Calculated properties

When AlTi4C2O (space group P-6m2, hexagonal) is calculated with DFT (PBEsol), the lowest optical phonon at the zone centre (negative if imaginary) is 108.6 cm⁻¹.
We ran r2SCAN+D3(BJ) on C10H8BF2N2 (space group P-1, triclinic) and found that its lowest optical phonon at the zone centre (negative if imaginary) is 36.58 cm⁻¹.
When Hf6SnSi (hafnium tin silicide) (space group Pm-3, cubic) is calculated with DFT (PBEsol), the lowest optical phonon at the zone centre (negative if imaginary) is 64.49 cm⁻¹.
We ran DFT (r2SCAN) on MgCd3S2Te2 (space group Pmm2, orthorhombic) and found that its lowest optical phonon at the zone centre (negative if imaginary) is 30.62 cm⁻¹.
When Hg3Zn2S5 (space group R3m) is calculated with PET-MAD-S 1.6 (machine-learned potential), the lowest optical phonon at the zone centre (negative if imaginary) is 19.23 cm⁻¹.
We ran PET-MAD-S 1.6 (machine-learned potential) on TiPd2Ag4 intermetallic (space group C2/m, monoclinic) and found that its lowest optical phonon at the zone centre (negative if imaginary) is 89.88 cm⁻¹.
When Ga3AlTe3Se (space group Cm, monoclinic) is calculated with MACE-MPA-0+D3(BJ) (machine-learned potential), the lowest optical phonon at the zone centre (negative if imaginary) is 26.07 cm⁻¹.
We ran HSE06+D3(BJ) on C14H10N2 (space group P21/c, monoclinic) (at a pressure of 0.5 GPa) and found that its lowest optical phonon at the zone centre (negative if imaginary) is 55.99 cm⁻¹.
We ran rigid-ion Morse (force field) on Sr2Sc2O5 (strontium scandium oxide) (space group P4/mmm, tetragonal) and found that its lowest optical phonon at the zone centre (negative if imaginary) is 67.89 cm⁻¹.
When C8H8Br4 (space group P21/c) (at 1.5 GPa) is calculated with r2SCAN+D3(BJ), the lowest optical phonon at the zone centre (negative if imaginary) is 37.61 cm⁻¹.
We ran DFT (PBEsol) on K4Na2AsBi (space group P-6m2, hexagonal) and found that its lowest optical phonon at the zone centre (negative if imaginary) is 41.77 cm⁻¹.
When Ba3Ag2P4 (barium silver phosphide) (space group C2/m, monoclinic) is calculated with DFT (PBEsol), the lowest optical phonon at the zone centre (negative if imaginary) is 63.77 cm⁻¹.
We ran DFT (PBEsol) on Ta4Ge3P (space group R-3m, rhombohedral) and found that its lowest optical phonon at the zone centre (negative if imaginary) is 69.60 cm⁻¹.
We ran hybrid DFT (HSE06) on Ti2FeN (titanium iron nitride) (space group R-3m, rhombohedral) and found that its lowest optical phonon at the zone centre (negative if imaginary) is 139.5 cm⁻¹.
When KLuTe4 (potassium lutetium telluride) (space group P4/nbm, tetragonal) is calculated with LDA+U, the lowest optical phonon at the zone centre (negative if imaginary) is 36.63 cm⁻¹.
When Hf4Ru3Zn intermetallic (space group P4/mmm, tetragonal) is calculated with SevenNet-l3i5 (machine-learned potential), the lowest optical phonon at the zone centre (negative if imaginary) is 36.84 cm⁻¹.
When In2Sc3GaN6 (indium scandium gallium nitride) (space group Pm, monoclinic) is calculated with PET-OMAD-S (machine-learned potential), the lowest optical phonon at the zone centre (negative if imaginary) is 87.76 cm⁻¹.
When C8O4Te2 (space group Pnnm, orthorhombic) (+2% isotropic strain within the (001) plane) is calculated with rVV10, the lowest optical phonon at the zone centre (negative if imaginary) is 21.56 cm⁻¹.
When C14H14N4O6 (space group P-1, triclinic) (uniaxial strain ε = +1.5% along [100]) is calculated with rVV10, the lowest optical phonon at the zone centre (negative if imaginary) is 43.95 cm⁻¹.
We ran PET-MAD-S 1.6 (machine-learned potential) on BaSrHfS4 (barium strontium hafnium sulfide) (space group P21/m, monoclinic) and found that its lowest optical phonon at the zone centre (negative if imaginary) is -61.35 cm⁻¹.
When FrRb2Ag3Sb2 (francium rubidium silver antimonide) (space group R-3m, rhombohedral) is calculated with DFT (r2SCAN), the lowest optical phonon at the zone centre (negative if imaginary) is 34.45 cm⁻¹.
When K5H4Br (space group R-3m, rhombohedral) is calculated with DFT (PBEsol), the lowest optical phonon at the zone centre (negative if imaginary) is 42.05 cm⁻¹.
We ran MACE-MPA-0 (machine-learned potential) on Mn2STe (space group Pmc21, orthorhombic) and found that its lowest optical phonon at the zone centre (negative if imaginary) is 40.72 cm⁻¹.
When TiNb2In intermetallic (space group P42/mmc, tetragonal) is calculated with PET-OMat-S (machine-learned potential), the lowest optical phonon at the zone centre (negative if imaginary) is 79.29 cm⁻¹.
When CdBaAsF (space group P4/nmm, tetragonal) (at the lattice parameters of BaCdSbF) is calculated with DFT (PBEsol), the lowest optical phonon at the zone centre (negative if imaginary) is 39.32 cm⁻¹.
We ran PET-OMAD-S+D3(BJ) (machine-learned potential) on C8H12N4 (space group P-1, triclinic) and found that its lowest optical phonon at the zone centre (negative if imaginary) is 42.98 cm⁻¹.
We ran DFT (PBEsol) on NaAg2TlSe2 (sodium silver thallium selenide) (space group P-3m1, trigonal) and found that its lowest optical phonon at the zone centre (negative if imaginary) is 39.20 cm⁻¹.
When PdAuAg2Bi6 intermetallic (space group P2, monoclinic) is calculated with MACE-MPA-0 (machine-learned potential), the lowest optical phonon at the zone centre (negative if imaginary) is 19.43 cm⁻¹.
When KCN5O2 (space group Cc, monoclinic) is calculated with SevenNet-0 (machine-learned potential), the lowest optical phonon at the zone centre (negative if imaginary) is 39.99 cm⁻¹.
When TiSSe (space group I212121, orthorhombic) (uniaxial [010] strain of +2%, laterally clamped) is calculated with DFT (PBEsol), the lowest optical phonon at the zone centre (negative if imaginary) is 51.08 cm⁻¹, the mean electronic relative permittivity is 8.503 and the long-wavelength refractive index (mean over directions) is 2.916.
When BaAl4 intermetallic (space group I4/mmm, tetragonal) is calculated with vdW-DF-C09, the lowest optical phonon at the zone centre (negative if imaginary) is 75.38 cm⁻¹.
When HgZn3S4 (mercury zinc sulfide) (space group P3m1, trigonal) is calculated with DFT (PBEsol), the lowest optical phonon at the zone centre (negative if imaginary) is 29.68 cm⁻¹.